DFT results

Q: What does r2SCAN, with a core hole give for Na₂SnBi (Pbcm) (element: Na)?
A: The mean Na 1s binding energy with a core hole is 1072.34 eV and the range of the Na 1s binding energies over the sites is 0.03 eV.